Simulation summary

At the DFT-r2SCAN level, Cs2PbSn2Te4 [C2/m] shows a ΔEf of -0.72 eV per atom.
At the DFT-HSE06 level, Nb4WGe3 [I4/mcm] (remark: doubtful: it includes the strain energy of another functional's geometry) shows a ΔEf of -0.50 eV per atom.
According to SevenNet-l3i5 (machine-learned potential), Ti2Cr2AlC3 MAX phase has a ΔEf of -0.56 eV per atom.
According to PET-OMat-S (machine-learned potential), NiGa2Al [Cmcm] has a ΔEf of -0.26 eV per atom.
According to PET-OMAD-S (machine-learned potential), B3Si [Imma] has a ΔEf of -0.04 eV per atom.
At the MACE-MPA-0 (machine-learned potential) level, tetragonal Co1 Ta1 V1 [#125] shows a ΔEf of -0.14 eV per atom.
According to rMS-RPBEl, orthorhombic Pt1 Ti1 [#62] (remark: doubtful: it includes the strain energy of another functional's geometry) has a ΔEf of -0.99 eV per atom.
At the r2SCAN+rVV10 level, YCoGe2 [Cmcm] shows a ΔEf of -0.65 eV per atom.
According to MACE-MPA-0 (machine-learned potential), tetragonal Pt5 Ti1 V4 [#123] has a ΔEf of -0.62 eV per atom.
At the DFT-PBEsol level, tetragonal Ba1 Fe2 O6 Sr2 [#139] (remark: not the ground state) shows a ΔEf of -2.19 eV per atom.
According to DFT-r2SCAN, MgFeIr2 [Fm-3m] has a ΔEf of -0.28 eV per atom.
According to DFT-HSE06, trigonal B2 Ga1 P2 Sb1 [#156] (remark: doubtful: it includes the strain energy of another functional's geometry) has a ΔEf of -0.01 eV per atom.
According to DFT-PBEsol, monoclinic Cd4 Mg2 Se5 Te1 [#8] has a ΔEf of -0.71 eV per atom.
According to rVV10, monoclinic Nb2 Sn1 Te6 [#12] has a ΔEf of -0.28 eV per atom.
At the DFT-r2SCAN level, orthorhombic Co5 Mo2 Rh1 [#38] (remark: doubtful: it includes the strain energy of another functional's geometry) shows a ΔEf of 0.06 eV per atom.
According to rev-vdW-DF2, monoclinic I4 O3 W2 [#12] has a ΔEf of -1.32 eV per atom.
According to DFT (LDA), BaPtO3 [P63mc] (remark: doubtful: it includes the strain energy of another functional's geometry) has a ΔEf of -1.84 eV per atom.
At the rVV10 level, monoclinic Hf1 Te6 V1 Zr1 [#8] shows a ΔEf of -0.59 eV per atom.
At the DFT-r2SCAN level, TiPt2Al4 [R-3m] shows a ΔEf of -0.94 eV per atom.
At the WC level, CsNa2TaSe4 [I-42m] (remark: doubtful: it includes the strain energy of another functional's geometry) shows a ΔEf of -1.00 eV per atom.
According to vdW-DF2, Fe8Pt [I4/mmm] (remark: doubtful: it includes the strain energy of another functional's geometry) has a ΔEf of 0.06 eV per atom.
According to mBEEF, rhombohedral Al7 In6 [#166] (remark: doubtful: it includes the strain energy of another functional's geometry) has a ΔEf of 0.10 eV per atom.
At the DFT-PBEsol level, monoclinic Nb1 O14 Sb3 Sr4 [#8] shows a ΔEf of -2.37 eV per atom.
According to DFT-r2SCAN, hexagonal Br1 Ca1 H1 S1 [#186] has a ΔEf of -1.58 eV per atom.
At the DFT-HSE06 level, tetragonal Al1 In2 P1 Sb2 [#119] shows a ΔEf of -0.25 eV per atom.
According to r2SCAN+rVV10, tetragonal Co1 Hf1 Si1 [#139] has a ΔEf of -0.76 eV per atom.
According to PET-OMat-S (machine-learned potential), orthorhombic Al3 As2 Ga1 Sb2 [#38] has a ΔEf of -0.26 eV per atom.
According to DFT-r2SCAN, monoclinic Cr1 N6 Ti5 [#12] (remark: not the ground state; doubtful) has a ΔEf of -1.74 eV per atom.
According to DFT-HSE06, orthorhombic Au1 Ta2 [#69] (remark: doubtful: it includes the strain energy of another functional's geometry) has a ΔEf of -0.12 eV per atom.
According to PET-OMAD-S (machine-learned potential), rhombohedral Ca7 H4 N4 Sr1 [#160] has a ΔEf of -0.86 eV per atom.
According to r2SCAN+D3(BJ)+SOC, trigonal Bi1 Ca1 I6 K1 [#149] (remark: doubtful: it includes the strain energy of another functional's geometry) has a ΔEf of -1.41 eV per atom.
At the DFT-r2SCAN level, cubic Ba1 Cs1 H6 Ir1 [#216] shows a ΔEf of -0.58 eV per atom.